crystal & theory & result \\
\hline
CaTe(100)/SiO2(110) [I-42d] interface & r2SCAN+rVV10 with HSE06 band edges & valence band discontinuity ΔEv (positive if higher in CaTe) 4.66 eV; conduction band discontinuity ΔEc (positive if higher in CaTe) -1.14 eV \\
La2O2Te(103)/Ca4As2O(101) interface & r2SCAN+rVV10 with HSE06 band edges & valence band discontinuity ΔEv (positive if higher in La2O2Te) -0.645 eV; conduction band discontinuity ΔEc (positive if higher in La2O2Te) 0.112 eV \\
hexagonal BN(0001)/cubic GeTe(100) interface, fit 3 & r2SCAN+rVV10 with HSE06 band edges & valence band discontinuity ΔEv (positive if higher in BN) -2.09 eV; conduction band discontinuity ΔEc (positive if higher in BN) 3.15 eV \\
HfSiO4(100)/Pb2OClF(001) interface & r2SCAN+rVV10 with HSE06 band edges & valence band discontinuity ΔEv (positive if higher in HfSiO4) -1.76 eV; conduction band discontinuity ΔEc (positive if higher in HfSiO4) 2.19 eV \\